Q: What does RPBE//rev-vdW-DF2 give for the reaction Mo(N(CH3)2)2* + H* → Mo(N(CH3)2)* + HN(CH3)2* on Si-terminated tetragonal MoSi2(112) (remark: this method puts whole depositions too far uphill)?
A: The Δ_rE for separately adsorbed species is 0.48 eV.

Task: estimate the r2SCAN on r2SCAN+rVV10 geometries result for the reaction Si-O + H2O → Si-OH + H-O of one molecule with one Si-O bond in borosilicate glass with four B to 15 Si (modelled as Si30B8O72) (at one 1.63 Å bond picked as typical, with the attacked Si bonded to 4 O, and the leaving O to 2 Si at an angle of 124° to the bond) (remark: the same calculation in r2SCAN+rVV10 missed its lab check on reaction energies; the glass is a bond-switching model).
Answer: E(product) − E(empty glass) − E(free molecule) 0.41 eV

Q: What does harmonic transition-state theory on r2SCAN+rVV10//rev-vdW-DF2 give for the reaction Cu(P(CH3)3)(acac)* → Cu(acac)* + P(CH3)3* on Al-terminated θ-CuAl2(001) (acac: acetylacetonate) (remark: the same calculation in rev-vdW-DF2 missed its lab check on barriers; the surface itself rearranges; the barrier may be far too high, as the path may not begin at the reactant's lowest pose)?
A: The common logarithm of the rate constant of the back reaction in s⁻¹ per site, at 300 °C and unit coverages is 6.3.

Q: What does PBEsol (partly with r2SCAN force constants) + T-matrix and Boltzmann transport give for Ti substituting for B in cubic boron nitride (F4̄3m) (N_defect = 1e20 cm^-3, charge state +1, free-carrier scattering omitted) (remark: the same calculation in r2SCAN missed its lab check on dopants that give free carriers; the defect's scattering is probably a little low; from a small supercell, whose images affect the defect strongly)?
A: The phonon thermal conductivity at 300 K with defect-induced force-constant changes but no mass difference is 364 W/m·K.

Q: What does harmonic transition-state theory on RPBE//rev-vdW-DF2 give for protonation of adsorbed acac by H₂O* to form Hacac* and OH* on Mo(111) (Hacac: acetylacetone (enol), acac: acetylacetonate)?
A: The common logarithm of the rate constant of the forward reaction in s⁻¹ per site, at 200 °C and unit coverages is 10.7, the common logarithm of the rate constant of the forward reaction in s⁻¹ per site, at 300 °C and unit coverages is 11.0, the common logarithm of the rate constant of the forward reaction in s⁻¹ per site, at 400 °C and unit coverages is 11.2 and the common logarithm of the rate constant of the back reaction in s⁻¹ per site, at 300 °C and unit coverages is 13.1.

Task: estimate the r2SCAN result for a vacancy on the Al sublattice in hexagonal Al₅W (P6₃22) (Al site, Wyckoff position 2d).
Answer: relaxation volume V_rel calculated with a supercell of 216 lattice sites -3.5 Å3 and distance from the vacancy to the nearest Al atom 2.65 Å

Task: estimate the r2SCAN+rVV10 result for free-standing α-Al₂O₃ in the corundum structure (R3̄c, (112̄0) slab, thickness = 6 cation layers) (hkl in the 4.8 × 4.8 × 13.0 Å cell setting, 2 HF/36 Å² adsorbed on each face) (remark: not checked against measurements).
Answer: effective co-ordination number of cation layer 1, counting inwards from each face and averaging the two 5.3, effective co-ordination number of cation layer 2, counting inwards from each face and averaging the two 5.8 and effective co-ordination number of cation layer 3, counting inwards from each face and averaging the two 5.8

Task: estimate the scalar-relativistic ωB97M-V result for the Pd + Re system (two neutral atoms in free space) (lowest electronic state found, classical scattering, repulsive part of the potential, vs. center-of-mass energy) (remark: not checked against measurements).
Answer: transport cross-section σ_tr at E = 100 eV 4.95 Å², transport cross-section σ_tr at E = 300 eV 3.33 Å², transport cross-section σ_tr at E = 1000 eV 1.99 Å² and transport cross-section σ_tr at E = 3000 eV 1.13 Å²